Calculated properties

[DFT (LDA)] AuAgS₄ (P2/c, No. 13), Se(S) (site 1 of 2), substituted fraction x = 1/16: theoretical maximum gap around the Fermi energy = 0.234 eV, theoretical electronic gap between occupied and empty levels = 0.234 eV
[r2SCAN+D3(BJ)] wolframite-type ScTaO₄, Ge(Sc), substituted fraction x = 1/4: theoretical maximum gap around the Fermi energy = 3.408 eV, theoretical electronic gap between occupied and empty levels = 0.000 eV
[DFT-HSE06] InGa₅P₂As₄ (Cm, No. 8): theoretical maximum gap around the Fermi energy = 1.391 eV, theoretical electronic gap between occupied and empty levels = 1.391 eV
[r2SCAN+D3(BJ)] TiSn₃S₈ (P3m1, No. 156), P(S) (site 6 of 8), substituted fraction x = 1/24 (remark: doubtful: the moment doesn't fit the electron count, so bands are partly filled on this k-mesh): theoretical maximum gap around the Fermi energy = 0.338 eV, theoretical electronic gap between occupied and empty levels = 0.000 eV